Computed values

[HSE06 ΔSCF on r²SCAN+rVV10 geometries] hydroxylated monoclinic HfO₂ (001) facet with 7.6 μ-OH groups per nm², F atom (in C5HF6O2; bonded to C; one of 6 alike) of reacted hexafluoroacetylacetone (enol) (split into C5HF6O2 (on Hf) and H (on O)), 0.95 nm⁻² coverage (remark: not checked against measurements; other products may be lower): F 1s chemical shift relative to F bonded to C in gas-phase Hhfac, mean over 6 alike atoms = -1.22 eV
[HSE06 ΔSCF on r²SCAN+rVV10 geometries] fluorinated wurtzite ZnO(101̄0) with 11.9 F per nm², F atom (bonded to Zn of the surface) of reacted ClF3 (split into ClF2 (on O and Zn) and F (on Zn)), 0.75 nm⁻² coverage (remark: not checked against measurements; the surface is metastable, as it has a lower form; other products may be lower): core-level F 1s binding-energy shift relative to F bonded to Cl in gaseous ClF₃, a mean over 3 such atoms = -2.97 eV